## (001)-oriented IrPTe surface [P2_13, cubic], 9.0 Å thick film
HISS results
remark: doubtful: it includes the strain energy of another functional's geometry
surface energy σ: 1.39 J m-2

## (0001)-oriented CaY3 surface [P6_3/mmc, hexagonal], 11.4 Å thick film
DFT-PBEsol results
surface energy σ: 0.96 J m-2

## MgCu2Zn4 [I4/mmm], (101) surface, 7.7 Å film
PET-OMat-S (machine-learned potential) results
surface energy σ: 1.05 J m-2

## (110)-oriented NiSbAs surface [Pmn2_1, orthorhombic], 8.9 Å thick film
DFT-PBEsol results
surface energy σ: 0.71 J m-2

## (110)-oriented InSnI3 surface [C2/m, monoclinic], 17.2 Å thick film
MACE-MPA-0+D3(BJ) (machine-learned potential) results
surface energy σ: 0.24 J m-2

## (111)-oriented Ti6In2N surface [Fm-3m, cubic], 4.8 Å thick film
DFT-r2SCAN results
surface energy σ: 1.83 J m-2

## (100)-oriented Cu2GeSTe2 surface [Imm2, orthorhombic], 4.2 Å thick film
DFT-r2SCAN results
surface energy σ: 0.28 J m-2

## MgPb3S2Se2 [R3m], (11-20) surface, 10.3 Å film
PET-MAD-S 1.6 (machine-learned potential) results
surface energy σ: 0.45 J m-2

## (010)-oriented HgSnS surface [P2_1/m, monoclinic], 9.9 Å thick film
rMS-RPBEl results
remark: doubtful: it includes the strain energy of another functional's geometry
surface energy σ: 0.18 J m-2

## MgTbNi [Cmcm], (001) surface, 9.8 Å film
SevenNet-0 (machine-learned potential) results
surface energy σ: 0.89 J m-2

## (100)-oriented Pd7SnGe2 surface [I4/mmm, tetragonal], 4.0 Å thick film
r2SCAN+SOC results
remark: doubtful: it includes the strain energy of another functional's geometry
surface energy σ: 1.33 J m-2

## (100)-oriented Ag3AsSe4 surface [Pmn2_1, orthorhombic], 15.9 Å thick film
revTPSS results
remark: doubtful: it includes the strain energy of another functional's geometry
surface energy σ: 0.20 J m-2

## Co2Ag3Cu [P3m1], (11-20) surface, 5.4 Å film
EAM (force field) results
surface energy σ: 1.28 J m-2

## (100)-oriented Y2Cu2O5 surface [C2/m, monoclinic], 11.5 Å thick film
vdW-DF3-opt2 results
remark: doubtful: it includes the strain energy of another functional's geometry
surface energy σ: 0.86 J m-2

## Y5RhAu4 [P4/mmm], (110) surface, 7.5 Å film
HISS results
remark: doubtful: it includes the strain energy of another functional's geometry
surface energy σ: 1.10 J m-2

## (110)-oriented ZrCuGa surface [F-43m, cubic], 8.4 Å thick film
DFT (LDA) results
remark: doubtful: it includes the strain energy of another functional's geometry
surface energy σ: 2.20 J m-2

## Pd2Se3 [R-3c], (0001) surface, 10.9 Å film
DFT-HSE06 results
remark: doubtful: it includes the strain energy of another functional's geometry
surface energy σ: 0.05 J m-2

## (001)-oriented Ti2Ni3 surface [Cmcm, orthorhombic], 4.3 Å thick film
DFT-PBEsol results
surface energy σ: 2.03 J m-2

## (110)-oriented RhCoNiAl3 surface [P4mm, tetragonal], 4.1 Å thick film
DFT-PBEsol results
surface energy σ: 2.14 J m-2

## Pd8Si2P [C2/m], (110) surface, 3.9 Å film
DFT-PBEsol results
surface energy σ: 1.71 J m-2

## (11-20)-oriented MgCuP surface [P6_3mc, hexagonal], 9.9 Å thick film
PET-MAD-S 1.6 (machine-learned potential) results
remark: doubtful: the cells may differ in a second way, such as a distortion that only some of them made, so their differences needn't come from the stated change
surface energy σ: 0.90 J m-2

## (010)-oriented MgNiIn surface [Pnma, orthorhombic], 6.4 Å thick film
DFT-PBEsol results
surface energy σ: 1.11 J m-2

## (100)-oriented Ba2HgSb2 surface [Cmc2_1, orthorhombic], 9.7 Å thick film
PET-OMat-S (machine-learned potential) results
surface energy σ: 0.44 J m-2

## (110)-oriented La3NPSb surface [P2_1/m, monoclinic], 11.5 Å thick film
r2SCAN+SOC results
remark: doubtful: it includes the strain energy of another functional's geometry
surface energy σ: 0.79 J m-2

## (100)-oriented Ca2Pd2Ga surface [C2/c, monoclinic], 19.1 Å thick film
DFT-PBEsol results
surface energy σ: 1.01 J m-2

## (100)-oriented ordered In0.2Al0.8Sb surface [I-4, tetragonal], 14.8 Å thick film
DFT-HSE06 results
remark: doubtful: it includes the strain energy of another functional's geometry
surface energy σ: 0.95 J m-2

## (010)-oriented InGa3N2Sb2 surface [Cm, monoclinic], 9.5 Å thick film
MACE-MPA-0 (machine-learned potential) results
surface energy σ: 0.31 J m-2

## (110)-oriented CoNiSi surface [Pnma, orthorhombic], 4.4 Å thick film
HSE03 results
remark: doubtful: it includes the strain energy of another functional's geometry
surface energy σ: 1.45 J m-2

## (11-20)-oriented barium hexafluoroplumbate surface [R-3, rhombohedral], 3.7 Å thick film
DFT-PBEsol results
surface energy σ: 0.22 J m-2

## (100)-oriented Sr2Fe2OSe2F2 surface [I4/mmm, tetragonal], 6.0 Å thick film
DFT-r2SCAN results
surface energy σ: 0.92 J m-2

## (100)-oriented AuCu2SiS4 surface [I-42m, tetragonal], 10.7 Å thick film
MACE-MPA-0 (machine-learned potential) results
surface energy σ: 0.34 J m-2

## (101)-oriented WMo4Si3 surface [I4/mcm, tetragonal], 10.9 Å thick film
PET-OMat-S (machine-learned potential) results
surface energy σ: 2.28 J m-2